{"compound": "rhombohedral MnVO3", "space_group": "R32", "method": "PBE+U", "magnetization M [μB/atom]": 1.20}
{"compound": "SrCa2F6", "space_group": "I4/mmm", "system": "In substituting for Ca, 25% In", "method": "PBE", "remark": "doubtful", "M_tot per cell [Bohr magnetons]": 0.375, "maximum atom-resolved spin moment [Bohr magnetons]": 0.110}
{"compound": "BaCaSn2O6", "space_group": "P4/mmm", "method": "LDA", "computed VBM–CBM gap [eV]": 1.56}
{"compound": "rhombohedral Sn4AuPt", "space_group": "R-3m", "system": "substitutional Pb on the Sn site (10-fold site), 1 of 16 replaced", "method": "PET-MAD-S 1.6 (machine-learned potential)", "energy of substitution [eV]": 0.15}
{"compound": "(10-10) hexagonal InAlO3 surface", "space_group": "P63/mmc", "system": "film thickness 11.3 Å", "method": "HSE06@PBE", "computed Eg^dir [eV]": 3.027}
{"compound": "(11-20) trigonal CuYOTe surface", "space_group": "P3m1", "system": "film thickness 6.0 Å", "method": "PBE", "ionisation energy [eV]": 4.18}
{"compound": "tetragonal HgPt5P", "space_group": "P4/mmm", "system": "substitutional Au on the Pt site (12-fold site), 1 of 20 replaced", "method": "r2SCAN", "lattice parameter a [angstrom]": 3.946, "unit-cell edge length c [angstrom]": 7.184, "average distance from the dopant site to its 12 nearest neighbors [angstrom]": 2.900, "ΔV_atom/V_atom [%]": 0.456}
{"compound": "triclinic H5As3O10", "space_group": "P-1", "system": "two-dimensional (2D) nanosheet, 1L nanosheet", "method": "HSE06@PBE", "computed VBM–CBM gap [eV]": 5.27}